{"compound": "tialite (Al2TiO5)", "method": "r2SCANh, of the electrons alone, at long wavelengths", "birefringence": 0.093, "refractive index": 1.919, "experiment": "refractive index = 2.06 (at 589 nm, greatest principal value)"}
{"compound": "palmierite-type K2Sr(SO4)2", "method": "r2SCAN, of the electrons alone, at long wavelengths", "birefringence": 0.022, "refractive index": 1.576, "experiment": "refractive index = 1.569 (kalistrontite, at 589 nm)"}
{"compound": "orthorhombic FeGaO3", "space_group": "#33", "method": "HSE06, on the structure from r2SCAN+U, of the electrons alone, at long wavelengths", "birefringence": 0.070, "refractive index": 2.147}
{"compound": "Bi2Si3O9", "space_group": "P63/m", "method": "r2SCAN, of the electrons alone, at long wavelengths", "birefringence": 0.054, "refractive index": 1.841}
{"compound": "BaIn2Te4", "space_group": "Cccm", "method": "r2SCAN, of the electrons alone, at long wavelengths", "birefringence": 0.421, "refractive index": 2.679}
{"compound": "MgGa2SnN4", "space_group": "#121", "method": "r2SCAN, of the electrons alone, at long wavelengths", "birefringence": 0.037, "refractive index": 2.393}
{"compound": "Zn3PBr2Cl", "space_group": "Pm", "method": "HSEsol, of the electrons alone, at long wavelengths", "birefringence": 0.086, "refractive index": 2.056}
{"compound": "gamma-Ba4Ta2O9", "space_group": "#176", "method": "r2SCANh, of the electrons alone, at long wavelengths", "birefringence": 0.098, "refractive index": 1.871}